Calculated properties

crystal	symmetry	functional	magnetization M [Bohr magnetons per atom]
Al1 As3 Au1 Cd1 Li3	C222₁	HSE06	0.00
ReSeS	P-1	vdW-DF-cx	0.00
As2 Br4 Hg4 Zn1	I-4	r²SCAN+rVV10	0.00
Ge2 N2 O2 Zn1	R-3m	HSE06+D3	0.00